Calculated properties

Task: estimate the HSE06 on r2SCAN geometries result for an In atom (bonded to 6 O and 1 H; to 6 O without the defect; 2.11 Å from the defect) at interstitial H (charge -1; as H on metal; nearest metals Zn at 1.7 Å, In at 2.1 Å, In at 2.2 Å, In at 3.0 Å and In at 3.0 Å) in a-In-Zn-O (cation ratio In:Zn = 2:1) (remark: such values missed their lab check, which had only other elements; a learned potential made the glass; usually not the lowest form at this charge; the sign means little, as η is near 1).
Answer: nuclear quadrupole interaction constant C_Q(¹¹⁵In) 108 MHz